HSE06-D3(BJ) on r²SCAN+rVV10 geometries run on two-layer WSSe stack with atomic planes Se, W, S, S, W, Se from bottom to top, in the intermediate stacking halfway between AbA BcB and AbA CaC, at 8 GPa vertical pressure, sites listed from the bottom up, capitals for anions (remark: not checked against measurements; sensitive to the layer spacing, which this method didn't relax) finished: energy (enthalpy) relative to AbA BcB stacking = 73.02 meV per unit cell